DFT results

HSE06 + transition-state theory with r2SCAN prefactors gives missing oxygen atom in amorphous In-Ga oxide with an In-to-Ga atomic ratio of 1:2 (180-atom supercell, sample 5) (remark: a learned potential made the glass; not checked against measurements) a log₁₀(D / cm² s⁻¹) at 100 °C for E_F = E_CBM, including trapping at q = 0 of -16.5, a log₁₀(D / cm² s⁻¹) at 200 °C for E_F = E_CBM, including trapping at q = 0 of -13.4, a log₁₀(D / cm² s⁻¹) at 300 °C for E_F = E_CBM, including trapping at q = 0 of -11.4 and a log₁₀(D / cm² s⁻¹) at 400 °C for E_F = E_CBM, including trapping at q = 0 of -10.0. optB88-vdW//rev-vdW-DF2 predicts that the reaction Me-amd* + N2H4* → HMe-amd* + NH2NH* on Ru(10-15) (HMe-amd: N,N'-dimethylacetamidine, Me-amd: N,N'-dimethylacetamidinate) (remark: the same calculation in rev-vdW-DF2 missed its lab check) has an activation barrier from reactants adsorbed at infinite separation of 0.93 eV. HSE06 (relaxed in HSE06) gives an O vacancy in amorphous In-Ga-Zn oxide (In:Ga:Zn = 4:2:3) (168-atom sample no. 5, Fermi level at the conduction band minimum, against ½O2) (remark: a learned potential made the glass; not checked against measurements) a ΔE_f of the most stable configuration among the sites, q = +2 of 1.96 eV and a ΔE_f of the most stable configuration among the sites, q = 0 of 2.46 eV. transition-state theory on r2SCAN+rVV10 gives the reaction N-H* + Hf(OtBu)4 → N-Hf(OtBu)3* + tBuOH (Hf(OtBu)4 = tetrakis(tert-butoxo)hafnium) at a full inhibitor layer of acetylacetone (enol) (bound by Hacac + NH2* → C5H7O2* + NH3; 3.4 per nm²) on a-Si3N4 with 4.3 NH2/nm² and 4.3 NH/nm² (1.16 nm² supercell, gas pressure 10 Pa) (remark: not checked against measurements; crowded by its periodic images; from a constrained structure, not a true saddle; its edge-sharing tetrahedra may be unusually reactive; one patch of a glass that a learned potential made; other bonds change too; the final products' energy is unknown; the slab has a lower form; with estimated vibrations) a common logarithm of the net per-site reaction rate in s⁻¹ at 150 °C, competition from other reactions ignored of -89.4, a common logarithm of the net per-site reaction rate in s⁻¹ at 250 °C, competition from other reactions ignored of -73.7 and a common logarithm of the net per-site reaction rate in s⁻¹ at 350 °C, competition from other reactions ignored of -63.0. ωB97M-V//ωB97X-D3(BJ) predicts that the gas-phase dissociative ionization e⁻ + CoCp(CO)(NH3) → Co(CO)(NH3) + Cp⁺ + 2 e⁻ (remark: not checked against measurements; the double hybrid and the other functionals disagree; a ground state's spin is unsure) has a thermochemical threshold E_th(0 K) of 11.16 eV. PBE0-D3(BJ) on r2SCAN+rVV10 geometries predicts that the reaction La-O + H2O → La-OH + H-O of one molecule with one La-O bond in La2Si2O7 in the amorphous state (one 2.36 Å bond screened for low product energy, nearest neighbours 7 O for the attacked La and 3 La for the leaving O, whose remaining bonds lie 109° and 110° from this one) (remark: a learned potential made the glass) has a computed Γ-point band gap of the cell before the molecule is introduced of 6.59 eV. RPBE gives the point defect Pd_Nb in niobium (Im-3m, #229) (remark: the same calculation in PBEsol missed its lab check) a diagonal component of the isotropic elastic dipole tensor, P_11 = P_22 = P_33 (positive for lattice expansion) of -3.7 eV. transition-state theory on rev-vdW-DF2//r2SCAN+rVV10 gives the reaction [C4H7O]* + Mo(PhEt)2 → [C4H7O]Mo(PhEt)* + PhEt (Mo(PhEt)2 = bis(ethylbenzene)molybdenum) at a full inhibitor layer of butanal (bound by butanal → C4H7O* + ½ H2; 5.6 per nm²), less one molecule per cell, on clean TiN (100) facet (1.78 nm² supercell, gas pressure 10 Pa) (remark: not checked against measurements; from a constrained structure, not a true saddle; the true top may be higher; with estimated vibrations) a common logarithm of the net per-site reaction rate in s⁻¹ at 150 °C, competition from other reactions ignored of -15.1, a common logarithm of the net per-site reaction rate in s⁻¹ at 250 °C, competition from other reactions ignored of -12.0 and a common logarithm of the net per-site reaction rate in s⁻¹ at 350 °C, competition from other reactions ignored of -9.9. ωB97M-V//ωB97X-D3(BJ) gives gaseous HCOOH (name: formic acid) an O 2p contribution to the orbital from which the electron is removed in vertical ionisation of 88 %, a H 1s contribution to the orbital from which the electron is removed in vertical ionisation of 9 % and a √⟨r²⟩ of the orbital emptied upon vertical ionization of 1.2 Å. ωB97M-V/SMD//B3LYP-D4 with no outer waters gives the aqueous conversion of [Fe(C2H7O7P2)(OH)(H2O)4]⁺ (octahedral, sextet, ligand bound by 1 phosphoryl O, protonated at alcohol O and phosphoryl O ×3) to [Fe(C2H6O7P2)(H2O)4]⁺ (octahedral, sextet, ligand bound by 2 phosphoryl O, protonated at alcohol O and phosphoryl O ×2) (balanced by liquid water; ligand, in any protonation state: 1-hydroxyethane-1,1-diphosphonate) (remark: not checked against measurements) a Gibbs energy change under standard-state conditions at 25 °C of -19.5 kJ/mol. r2SCAN+rVV10 on r2SCAN geometries gives an Ge atom dissolved interstitially in amorphous InGaZnO4 (q = +4, cell-to-cell mean) (remark: not checked against measurements; a learned potential made the glass; a saddle is unconfirmed; charge or spin leaves the guest in some cells; a lower path may be missing) a ΔE‡ for 10 Å migration from the lowest-energy site of 5.25 eV. scalar-relativistic PBE0 gives a single gas-phase pair of neutral V and Nb atoms (pair energy minus the sum of the isolated-atom energies, lowest state found) (remark: not checked against measurements) an interatomic potential energy U(r) at r = 1.2 Å of 32.78 eV, an interatomic potential energy U(r) at r = 1.3 Å of 17.53 eV, an interatomic potential energy U(r) at r = 1.4 Å of 8.432 eV, an interatomic potential energy U(r) at r = 1.5 Å of 3.209 eV, an interatomic potential energy U(r) at r = 1.6 Å of 0.276 eV and an interatomic potential energy U(r) at r = 1.8 Å of -1.568 eV. transition-state theory on HSE06-D3(BJ)//r2SCAN+rVV10 predicts that SiH3Cl adsorbed on clean Si0.5Ge0.5(100)-p(2×2) with buckled dimers (1.22 nm² supercell, gas pressure 10 Pa) (remark: not checked against measurements; one random arrangement of the alloy) has a log10 of the equilibrium site occupancy (fraction of sites) by the intact molecule at 250 °C, neglecting reactions of -6.0. r2SCAN gives wurtzite AlN with Ca on 8.33% of the cation sites and Zr on 8.33% of the cation sites ((0001) film at -2% biaxial strain, one quasi-random Al40Ca4Zr4N48 cell) (remark: not checked against measurements) a low-frequency dielectric constant for E ⊥ c, clamped cell of 8.81 and an ε_∥(0) for E ∥ c at fixed strain of 10.82. transition-state theory on optB88-vdW//r2SCAN+rVV10 predicts that the reaction O-H* + HfCp2Me2 → O-Hf(C5H5)2Me* + CH4 (HfCp2Me2 = bis(cyclopentadienyl)dimethylhafnium) on amorphous TiO2 film surface with an areal OH density of 4.1/nm² (1.46 nm² supercell, gas pressure 10 Pa) (remark: r2SCAN+rVV10 missed its lab check on sticking probabilities; one patch of a glass that a learned potential made) has a common logarithm of the net per-site reaction rate in s⁻¹ at 150 °C, competition from other reactions ignored of 4.1, a common logarithm of the net per-site reaction rate in s⁻¹ at 250 °C, competition from other reactions ignored of 4.1, a common logarithm of the net per-site reaction rate in s⁻¹ at 350 °C, competition from other reactions ignored of 4.0 and a common logarithm of the net per-site reaction rate in s⁻¹ at 450 °C, competition from other reactions ignored of 3.8. r2SCAN+rVV10 gives tetragonal (P42/nmc) HfO2 with In on 3.12% of the cation sites and Ta on 3.12% of the cation sites (stress-free, one quasi-random Hf30InTaO64 cell) an effective coordination number around In of 5.9, a mean bond length around In of 2.171 Å, an effective coordination number around Hf of 6.5, a mean bond length around Hf of 2.133 Å, an effective coordination number around Ta of 5.4 and a mean bond length around Ta of 1.986 Å. RPBE-D3//r2SCAN+rVV10 gives CF2 on hydroxyl-covered wurtzite ZnO(0001), bridging OH density 5.6 nm⁻² (coverage 0.92 per nm², reacted: split into CF (on O and Zn) and F (on Zn), 1 C-F bond opened) (remark: not checked against measurements; the slab has an unscreened polarization field; other products may be lower) a reactive chemisorption energy, gas-phase reference (negative = exothermic) of -3.57 eV. r2SCAN ΔSCF on r2SCAN+rVV10 geometries predicts that a Cl atom (bonded to Nb; Cl-Nb 2.26 Å) of intact adsorbed NbCl5 on silanol-terminated SiO2 (α-cristobalite, (101) face) with 4.9 single ≡Si–OH sites per nm² (adsorbate coverage of 0.61 per nm²) (remark: its lab check passed, but had no case like this) has an E_B(Cl 2p3/2) (adsorbate-free surface E_vac = 0, calibrated to one experimental line) of 205.29 eV. B2GP-PLYP-D3(BJ)//ωB97X-D3(BJ) gives the gas-phase dissociative electron attachment e⁻ + BH(NMe2) → BH + NMe2⁻ (remark: not checked against measurements) a thermochemical threshold E_th(0 K) of 4.29 eV. transition-state theory on rev-vdW-DF2//r2SCAN+rVV10 predicts that the reaction BuSH → SBu* + H* (by S-H scission; BuSH = butanethiol) on native-oxide model for ruthenium consisting of a disordered RuO2 layer on Ru(0001) with 3.8 OH per square nanometre (1.57 nm² supercell, gas pressure 10 Pa) (remark: this method missed its lab check on sticking probabilities; its electronic state is in doubt; one patch of a glass that a learned potential made) has a common logarithm of the forward reaction rate coefficient (per second, from the adsorbed state) at 250 °C of 10.7. LAK on r2SCAN geometries predicts that an O atom (of a hydroxyl; neighbours In at 2.19 Å (which has 6 O), In at 2.19 Å (7 O), In at 2.40 Å (6 O); H at 0.971 Å; 0.97 Å from the defect) at interstitial H (charge -1; as a hydroxyl; nearest metals Ga at 2.4 Å, In at 2.4 Å, Zn at 2.6 Å, In at 2.8 Å and In at 3.1 Å) in amorphous phase of In-Ga-Zn-O with 10:1:1 cation stoichiometry (remark: such values missed their lab check; a learned potential made the glass; metals trap two of the electrons, and in HSE06 such forms are almost never as stable as charge +1; includes a lasting rearrangement of the glass) has a ¹⁷O QCC (C_Q) of -6.68 MHz and an electric field gradient asymmetry parameter of 0.15. DD-r2SCAN predicts that a nearest-neighbor Ti_Al–C_N pair in wurtzite aluminum nitride (charge-state-specific ground-state geometry) (remark: not checked against measurements) has a lowest principal elastic dipole moment at charge 0 (positive sign: defect expands the lattice) of 3.9 eV, an intermediate eigenvalue of the elastic dipole tensor in charge state 0 (positive for lattice expansion) of 10.6 eV and an elastic dipole tensor, max. principal value (q = 0, > 0 for expansion) of 10.6 eV. r2SCAN gives cobalt disilicide (Fm-3m, #225) (CaF2-type, uniaxial tensile stress along [100] superimposed on a fixed hydrostatic pressure of 8 GPa, other stresses relaxed, stress and strain measured from the pressurized state) (remark: run without spin, though a magnetic state lies lower at the highest stress; past the first instability in r2SCAN) a lateral strain in the [010] direction at 45% elongation of -9.8 %, a lateral strain in the [010] direction at 47.5% elongation of -10.0 %, a lateral strain in the [010] direction at 50% elongation of -10.2 %, a lateral strain in the [010] direction at 52.5% elongation of -10.4 %, a lateral strain in the [010] direction at 55% elongation of -10.6 % and a lateral strain in the [010] direction at 57.5% elongation of -10.8 %. ωB97M-V//r2SCAN+rVV10 gives the reaction Sn* + 4 F* + SiCl4(g) → Sn vacancy + SnF3Cl(g) + SiFCl3(g) at a top Sn atom (originally bonded to 6 F) on SnF4(001) slab (surface area of 1.65 nm² per cell) (remark: r2SCAN+rVV10 missed its lab check on which materials etch) an overall reaction energy per removed atom of 3.33 eV. LAK on r2SCAN geometries gives a Ga atom (bonded to 4 O; 3.76 Å from the defect) at interstitial H (charge +1; as a hydroxyl; nearest metals Ga at 2.4 Å, Ga at 2.6 Å, Ga at 2.6 Å, Ga at 3.1 Å and Ga at 3.4 Å) in Ga2O3 in the amorphous state (remark: such values missed their lab check; a learned potential made the glass; includes a lasting rearrangement of the glass) a quadrupole interaction constant C_Q of the ⁷¹Ga nucleus of 37.3 MHz. PBE0-D3(BJ) on r2SCAN+rVV10 geometries predicts that the reaction Si-O + NH3 → Si-NH2 + H-O of one molecule with one Si-O bond in FSG (SiOF) with 7 at.% F (modeled as Si36F8O68) (for one representative 1.62 Å Si–O bond, attacked Si coordinated by 4 O, leaving O by 2 Si, Si–O–Si angle 142°) (remark: not checked against measurements; the glass is a bond-switching model; other bonds change too) has a pre-reactive complex energy relative to the separated reactants (free molecule and empty glass) of -0.26 eV. detailed balance with unit sticking on rev-vdW-DF2 predicts that N2 adsorbed on Si-terminated MnP-type RhSi(011) (axes b < a < c) (remark: this method missed its lab check on binding energies) has a log10 of the desorption rate constant in s⁻¹ at 200 °C of 12.2, a log10 of the desorption rate constant in s⁻¹ at 300 °C of 12.3 and a log10 of the desorption rate constant in s⁻¹ at 400 °C of 12.3. r2SCAN+rVV10 predicts that the reaction Si-H + H2O → Si-OH + H2 of one molecule with one Si-H bond in hydrogenated amorphous silicon carbide (a-SiC:H, 42 at.% H, Si40C44H60 cell) (at one 1.49 Å bond picked for a low transition state, with the attacked Si bonded to H at 1.49, C at 1.86, C at 1.90 and C at 1.92 Å, and the leaving H to 1 Si, at the transition state) (remark: the glass is a bond-switching model) has an atoms-in-molecules (AIM) charge on the Si undergoing attack of 2.82 e, a Bader charge on the leaving H atom of -0.60 e, a partial charge (Bader) on the molecule's O of -1.37 e and a QTAIM charge of the transferred H atom of 0.56 e. HSE06 gives the point defect W_B in c-boron arsenide a distance between W and its nearest neighbor B in the +1 charge state of 2.10 Å, a W displacement from the ideal lattice site, charge state +1 of 2.05 Å, a distance between W and its nearest neighbor B in the 0 charge state of 2.10 Å, a W displacement from the ideal lattice site, charge state 0 of 2.03 Å, a distance between W and its nearest neighbor B in the -1 charge state of 2.11 Å and a W displacement from the ideal lattice site, charge state -1 of 2.07 Å. r2SCAN+rVV10 gives wurtzite-type GaN with lanthanum substituted on 8.33% of the cation sites ((0001) layer biaxially strained by -3%, one Ga44La4N48 quasirandom cell, no configurational averaging) a crystallographic density of 6.461 g/cm³, an effective polar phonon frequency (⊥ c) of 529 1/cm and an effective polar phonon frequency along the c axis of 505 1/cm. HSE06 predicts that near-interfacial V_O defect with one H atom added, a-Al2O3 on a-InGa3Zn2O8 (within non-crystalline InGa3Zn2O8, 1.1 Å from interface no. 1) (remark: one site in one model; a lower structure may be missing; the passivant doesn't stay bonded at the defect; includes a wider rearrangement of the stack; an unsure charge correction; not checked against measurements) has an E_reaction (passivation, H2 reservoir) at E_F = E_midgap of amorphous InGa3Zn2O8, negative for exothermic of -2.19 eV. r2SCAN predicts that an O atom (bonded to 3 Ga; 3.77 Å from the defect) at an O vacancy holding two H (charge 0; as two H on metals; the missing O was bonded to 2 Ga and 2 Zn; nearest metals Zn at 1.8 Å, Ga at 2.0 Å, Ga at 2.1 Å, Zn at 2.3 Å and Ga at 3.3 Å) in amorphous Ga-Zn mixed oxide with a molar Ga-to-Zn ratio of 5:1 (remark: such values missed their lab check; a learned potential made the glass) has a ¹⁷O QCC (C_Q) of 4.77 MHz and an electric field gradient asymmetry parameter of 0.28.